First-principles data

At the GGA-PBEsol level, Re_5 adsorbed on pristine β-Si₃N₄(0001) (prior to any reaction with the substrate) (remark: the same calculation in r2SCAN+rVV10 missed its lab check; the surface is metastable, as it has a lower form; the flat form isn't level) shows an E(heaped or upright) − E(flat-lying) of 0.12 eV.

According to r²SCAN+rVV10, a 4-atom Mn cluster on bare CoSi₂(111), ending in a Si-Co-Si trilayer (prior to any reaction with the substrate) (remark: this method missed its lab check; the flat form isn't level) has an E(heaped or upright) − E(flat-lying) of 3.58 eV.

According to HSE06+D3(BJ)//r²SCAN+rVV10, a Ru cluster of 4 atoms on the Si(111) surface, each top Si site bearing a single CH₃ (prior to any reaction with the substrate) (remark: the same calculation in r2SCAN+rVV10 missed its lab check; may include a change of the surface itself; an atom lies within the surface; the lowest form lies wholly beneath the top layer; the two forms lie at unlike depths, so it's no preference of shape; the flat form isn't level) has an E(heaped or upright) − E(flat-lying) of 12.79 eV.

At the HSE06+D3(BJ)//r²SCAN+rVV10 level, a cluster of 2 cobalt atoms on the (101) face of α-cristobalite SiO₂ bearing 4.9 NH₂ groups per square nanometer (prior to any reaction with the substrate) (remark: the same calculation in r2SCAN+rVV10 missed its lab check; may include a change of the surface itself; rests on an intact structure that is metastable against reacting with the surface; the surface is metastable, as it has a lower form) shows an E(heaped or upright) − E(flat-lying) of 0.11 eV.

At the r²SCAN+rVV10 level, a cluster of 6 Ru atoms on the bare monoclinic WO₃(001) surface (prior to any reaction with the substrate) (remark: this method missed its lab check; may include a change of the surface itself; the flat form isn't level) shows an E(heaped or upright) − E(flat-lying) of -3.02 eV.

At the HSE06+D3(BJ)//r²SCAN+rVV10 level, a supported Zn_4 cluster on bare GaAs(110) (prior to any reaction with the substrate) (remark: the same calculation in r2SCAN+rVV10 missed its lab check; may include a change of the surface itself; the flat form isn't level) shows an E(heaped or upright) − E(flat-lying) of 0.15 eV.

According to RPBE, Pt(111)-supported Fe4 cluster (prior to any reaction with the substrate) (remark: the same calculation in r2SCAN+rVV10 missed its lab check) has an E(heaped or upright) − E(flat-lying) of 0.63 eV.

At the RPBE level, Ir(111)-supported Sb4 cluster (prior to any reaction with the substrate) (remark: the same calculation in r2SCAN+rVV10 missed its lab check) shows an E(heaped or upright) − E(flat-lying) of 2.82 eV.

According to r²SCAN+rVV10, a 4-atom Mg cluster on monolayer h-BN (unreacted with the surface) (remark: this method missed its lab check; a larger cell may hold a lower, longer shape) has an E(heaped or upright) − E(flat-lying) of -0.64 eV.

According to rev-vdW-DF2, Pt_4 on clean rutile TiO₂(110) (prior to any reaction with the substrate) (remark: the same calculation in r2SCAN+rVV10 missed its lab check; depends on the slab's thickness) has an E(heaped or upright) − E(flat-lying) of 0.08 eV.

At the r²SCAN+rVV10 level, a 4-atom Sb cluster on Al(111) (unreacted with the surface) (remark: this method missed its lab check) shows an E(heaped or upright) − E(flat-lying) of 0.58 eV.

At the GGA-PBEsol level, Cu(111)-supported Zn6 cluster (prior to any reaction with the substrate) (remark: the same calculation in r2SCAN+rVV10 missed its lab check; a larger cell may hold a lower, longer shape) shows an E(heaped or upright) − E(flat-lying) of 0.09 eV.